DFT results

Hf3MoC2Si2 [P3m1] was studied in r2SCAN+D3(BJ)+SOC, where its DOS within ~0.4 eV of E$_F$ equals 0.287 states/eV per atom. Within HSE06 hybrid DFT, the neutral Pt vacancy (site 2 of 4) in Pt$_7$Cu$_4$ [P$\bar{1}$, triclinic] (33-atom cell) is found to have a DOS within ~0.4 eV of E$_F$ of 0.565 states/eV per atom. A neutral Te-on-Pd antisite (site 1 of 5) in CrPd$_{14}$Te [P4/mmm, tetragonal] (32-atom cell) was studied in r2SCAN+rVV10, where its DOS within ~0.4 eV of E$_F$ equals 1.044 states/eV per atom, its spin polarisation in the vicinity of the Fermi level equals 18.25 % and its maximum atom-resolved spin moment equals 3.445 μ_B. BaHf$_4$S$_8$ [R$\bar{3}$m, rhombohedral] was studied in GGA-PBEsol, where its DOS within ~0.4 eV of E$_F$ equals 0.318 states/eV per atom.